DFT results

The reaction O-Al(NMe2)2* + NH3 → O-Al(NH2)(NMe2)* + HNMe2 (co-reactant's ligand exchange; following O-H* + Al(NMe2)3 → O-Al(NMe2)2* + HNMe2; the grafted Al is bonded to one O and one OH of the surface) on α-cristobalite SiO2(101) with 4.9 single silanols per nm² (1.63 nm² cell) was studied in r2SCAN+rVV10, where its calculated electronic gap of the thin slab model with its surface states prior to the reaction step equals 4.16 eV and its calculated energy gap of the reacted thin slab including surface states once any gaseous product has left equals 4.07 eV.
An F atom (in F2N; bonded to N; F-N 1.44 Å) of reacted NF3 (split into F2N (on N) and F (on Hf)) on aminated monoclinic HfO2(001) with 3.8 × 10¹⁴ cm⁻² bridging NH2 and 3.8 × 10¹⁴ cm⁻² bridging OH (surface coverage 0.95 nm⁻²) was studied in r2SCAN ΔSCF on r2SCAN+rVV10 geometries (remark: not checked against measurements; the surface is metastable, as it has a lower form; other products may be lower), where its initial-state contribution to the fluorine 1s chemical shift from fluorine bonded to nitrogen in NF3 vapour equals -1.53 eV.
Within RPBE on r2SCAN+rVV10 geometries, a shorted Hf0.5Zr0.5O2-based FeCAP (Pca21 phase, (001) orientation) with CoSi2(001) electrodes terminated by silicon (8 cation planes thick, ordered alloy, fluorite-type CoSi2 strained to fit the film, abrupt single-domain model, polarization counted from cubic fluorite, with 1/2 O removed and 1/2 N added for each outermost cation at its top interface) (remark: not checked against measurements; the electrode is strained by up to 5.1%; such voltages were far off in lab checks, mostly with the wrong sign) is found to have a built-in voltage Vbi (top minus bottom electron barrier, D = 0) of 0.19 V.
Within transition-state theory on r2SCAN+rVV10 with rev-vdW-DF2's prefactor, a lone Ag ad-atom directly on RuO2(110), with no layer in between (remark: this method missed its lab check on barriers; the slab's magnetism may be an artefact) is found to have an adatom hop rate per path along the easy diffusion direction at 25 °C of 1.1e+11 s⁻¹.